First-principles data

formula	symmetry	case	theory	remark	result
cadmium telluride (CdTe)	#216	Na_i at the Cd-terminated core of the 30° Shockley partial, Burgers vector 1/6⟨112⟩, line along ⟨110⟩, glide plane (111), core structure: glide set, unreconstructed, one defect per 18.5 Å of line	r2SCAN	this method missed its lab check in Si; only the best place tried, as it's hardly bound or is repelled; includes the potential of a charged line, which depends on the cell	binding energy to the dislocation in charge state +1 (positive = attractive) -0.10 eV
gold (Au)	#225	Cr solute substituting for Au at the 60° dislocation with Burgers vector 1/2⟨110⟩, b = 1/2⟨110⟩, line direction ⟨110⟩, slip plane (111), defect spacing of 8.7 Å along the line	r2SCAN on PBEsol geometries	this method missed its lab check in other metals; only the best place tried, as it's hardly bound or is repelled	binding energy to the dislocation (positive = attractive) 0.00 eV
silicon carbide (SiC)	#186	B interstitial at the Si-core 90° basal Shockley partial dislocation, 4H polytype, Burgers vector 1/3⟨1-100⟩, line along ⟨11-20⟩, glide plane (0001), core structure: glide set, with the single-period reconstruction, one defect per 12.3 Å of line	HSE06 on r2SCAN geometries	the same calculation in r2SCAN missed its lab check in Si	segregation energy to the dislocation with E_F at VBM + 0.76 eV, sign chosen so that positive means attraction 1.97 eV; segregation energy to the dislocation with E_F at VBM + 2.61 eV, sign chosen so that positive means attraction 4.69 eV
Ge	Fd-3m	Ga on Ge's site at the 90° Shockley partial, Burgers vector 1/6⟨112⟩, line along ⟨110⟩, glide plane (111), core structure: glide set, with the single-period reconstruction, one defect per 16.1 Å of line	r2SCAN	this method missed its lab check in Si	binding energy to the dislocation in charge state -1 (positive = attractive) 0.22 eV
Si	Fd-3m	Ni on Si's site at the Frank partial of vacancy type, Burgers vector 1/3⟨111⟩, line along ⟨110⟩, fault plane (111), core structure: 5/7 ring, with every atom fourfold, one defect per 15.4 Å of line	r2SCAN	this method missed its lab check	binding energy to the dislocation (positive = attractive) for a mid-gap Fermi level, charge state 0 at the core and -1 in the bulk 1.96 eV; binding energy to the dislocation in charge state 0 (positive = attractive) 1.92 eV; binding energy to the dislocation in charge state -1 (positive = attractive) 1.85 eV
gallium arsenide (GaAs)	#216	Ga-site Si at the As core of the vacancy-type Frank partial dislocation, 1/3⟨111⟩ partial dislocation, line along ⟨110⟩, fault in the (111) plane, core configuration of lowest energy found, periodic images of the defect 16.0 Å apart along the line	HSE06 on r2SCAN geometries	the same calculation in r2SCAN missed its lab check in Si; includes the potential of a charged line, which depends on the cell	segregation energy to the dislocation with E_F at VBM + 0.26 eV, sign chosen so that positive means attraction 0.43 eV; segregation energy to the dislocation with E_F at VBM + 1.22 eV, sign chosen so that positive means attraction 1.03 eV
ZnO	P63mc	Hg on Zn's site at the threading mixed (a+c) dislocation, Burgers vector 1/3⟨11-23⟩, line along [0001], glide plane (1-100), lowest core structure found, one defect per 10.4 Å of line	r2SCAN	this method missed its lab check in Si; may not be converged with the cell's size	binding energy to the dislocation in charge state 0 (positive = attractive) 0.82 eV
tantalum (Ta)	#229	Sc_Ta at the 71° mixed 1/2⟨111⟩ dislocation, b = 1/2⟨111⟩, line direction ⟨111⟩, slip plane (110), defect spacing of 8.5 Å along the line	PBEsol	the same calculation in r2SCAN missed its lab check	binding energy to the dislocation (positive = attractive) 0.59 eV
Nb	Im-3m	Pt on Nb's site at the 1/2⟨111⟩ edge dislocation, Burgers vector 1/2⟨111⟩, line along ⟨112⟩, glide plane (110), one defect per 8.0 Å of line	RPBE on PBEsol geometries	the same calculation in r2SCAN missed its lab check in other metals	binding energy to the dislocation (positive = attractive) 0.08 eV
AlAs	F-43m	As on Al's site at the As core of the perfect 60° dislocation, Burgers vector 1/2⟨110⟩, line along ⟨110⟩, glide plane (111), core structure: glide set, with a 5/7 ring and a single period, one defect per 16.1 Å of line	r2SCAN	this method missed its lab check in Si; includes the potential of a charged line, which depends on the cell	segregation energy to the dislocation with E_F at VBM + 0.41 eV, sign chosen so that positive means attraction 1.16 eV; segregation energy to the dislocation with E_F at VBM + 1.35 eV, sign chosen so that positive means attraction 0.84 eV
boron arsenide (BAs)	#216	O_i at the As-terminated core of the 30° Shockley partial, Burgers vector 1/6⟨112⟩, line along ⟨110⟩, glide plane (111), core structure: glide set, with its core atoms paired along the line, one defect per 13.5 Å of line	r2SCAN	this method missed its lab check in Si	segregation energy to the dislocation with E_F at VBM + 0.11 eV, sign chosen so that positive means attraction 1.77 eV; segregation energy to the dislocation with E_F at VBM + 0.7 eV, sign chosen so that positive means attraction 1.77 eV
BP	F-43m	In on B's site at the P core of the 30° Shockley partial, Burgers vector 1/6⟨112⟩, line along ⟨110⟩, glide plane (111), core structure: glide set, with its core atoms paired along the line, one defect per 12.8 Å of line	r2SCAN	this method missed its lab check in Si	binding energy to the dislocation in charge state 0 (positive = attractive) 1.46 eV